Computed values

* amorphous Ga-Zn oxide (Ga:Zn = 5:1), metal atom (of those within 4 Å) whose 1s level changes most at an O vacancy (charge +2): LAK on r2SCAN geometries (remark: such values missed their lab check; a learned potential made the glass; most sites include a lasting rearrangement of the glass) arithmetic mean of the unsigned ⁶⁷Zn quadrupole couplings C_Q (eQV_zz/h) at 7 such zinc sites 30.4 MHz, minimum absolute nuclear quadrupole coupling constant C_Q of zinc-67 among 7 sites where that atom is zinc 17.8 MHz, maximum magnitude of the ⁶⁷Zn quadrupolar coupling constant C_Q over 7 sites where that atom is Zn 45.9 MHz, 1σ scatter of absolute ⁶⁷Zn C_Q values over 7 sites occupied by Zn 13.0 MHz
* amorphous In-Ga-Zn-O (In:Ga:Zn = 1:3:2), metal with a share of the trapped electrons at interstitial H (charge -1; with two electrons trapped on metals): r²SCAN (remark: such values missed their lab check; a learned potential made the glass; some sites include a lasting rearrangement of the glass; most sites are probably less stable than at charge +1) arithmetic mean of the unsigned ⁶⁷Zn quadrupole couplings C_Q (eQV_zz/h) at 6 such zinc sites 22.3 MHz, minimum absolute nuclear quadrupole coupling constant C_Q of zinc-67 among 6 sites where that atom is zinc 15.9 MHz, maximum magnitude of the ⁶⁷Zn quadrupolar coupling constant C_Q over 6 sites where that atom is Zn 35.1 MHz, 1σ scatter of absolute ⁶⁷Zn C_Q values over 6 sites occupied by Zn 7.2 MHz, gallium-71 quadrupolar coupling magnitude C_Q averaged across 20 sites where the atom is gallium 22.8 MHz, minimum absolute ⁷¹Ga quadrupolar coupling constant C_Q among 20 sites where that atom is Ga 12.1 MHz